Q: What does r2SCAN give for the (11-20) surface of BaNbS3 [P63/mmc]?
A: The E_surf is 0.35 J/m².

Q: What does PBE give for a (111)-oriented surface of Fe-Be compound FeBe3 [Pm-3m] (non-spin-polarized)?
A: The E_surf is 1.98 J/m².

Task: estimate the r2SCAN+rVV10 result for a (110)-oriented surface of L21 Ag2InSc.
Answer: E_surf 1.40 J/m²

Q: What does r2SCAN give for the (0001) surface of La2Os2Br [P-6m2]?
A: The E_surf is 0.37 J/m².